When a neutral Zn antisite on the La site (12-fold site) in La₃ScZn₄ (P4/mmm) (periodic cell with 32 atoms) is calculated with DFT (r2SCAN), the average outward movement of the atoms coordinating the defect site is -0.333 Å and the largest host-atom relaxation distance is 0.511 Å.
We ran DFT (r2SCAN) on the (11-20) surface of NaCuBrI (P3m1) (4.3 Å film) and found that its electron affinity χ is 2.11 eV.
When the ScPtNiGa(112̄0) surface (P6̄m2) (t_film = 6.2 Å) is calculated with DFT (r2SCAN), the mean nearest-neighbor separation is 2.521 Å, the film thickness t from the outermost nuclear positions is 4.164 Å and the separation of the closest pair of atoms is 2.416 Å.
When a (112̄0) slab of Zr₄CSb₂As (roughly 7 angstroms thick) is calculated with HSE03, the calculated band gap is 0.00 eV.
We ran hybrid DFT (HSE06) on HfTi₂O (Cmmm) and found that its average DOS within approximately ±0.2 eV of the Fermi level is 0.373 states/eV per atom and its average electron speed at the Fermi level is 4.394 10⁵ m/s.
We ran DFT (r2SCAN) on a Mo dopant on a Ta site (site 1 of 2) in 6R-TaS₂ (R3m) (sublattice concentration 1/8) (remark: doubtful: the cells may differ in a second way, such as a distortion that only some of them made, so their differences needn't come from the stated change) and found that its average DOS within approximately ±0.4 eV of the Fermi level is 0.529 states/eV per atom.
When NiSi₂ (Fm3̄m) is calculated with DFT-LDA, the average DOS within approximately ±0.4 eV of the Fermi level is 0.329 states/eV per atom.
We ran MS-B86bl on a Sn dopant on a Ge site (3-fold site) in Ca₃Pt₂Rh₂Ge₄ (C2/m) (sublattice concentration 1/12) (remark: doubtful: it includes the strain energy of another functional's geometry) and found that its energy of substitution is 0.42 eV.
We ran DFT (r2SCAN) on a neutral P vacancy (site 3 of 3) in La6P5S (C2/m) (36-atom cell, from the pure elements) (remark: doubtful) and found that its E_form is 3.94 eV.
We ran hybrid DFT (HSE06) on a neutral N vacancy defect (next to 3 In and 3 Sc) in YSc₃In₂N₆ (P3̄m1) (periodic cell with 36 atoms) and found that its calculated largest E_g near the Fermi energy is 1.279 eV and its calculated energy of the lowest unoccupied state relative to the highest occupied state is 0.000 eV.
When TiRu₆Al₅ (Cmmm) is calculated with DFT (PBEsol), the lowest zone-centre optic mode frequency (negative when imaginary) is 113.9 cm^-1.
We ran DFT (r2SCAN) on a (100) slab of ZrPd₂Cu (thickness ≈ 8 Å, indexed as {110} in the underlying tetragonal cell) and found that its work function φ is 4.17 eV.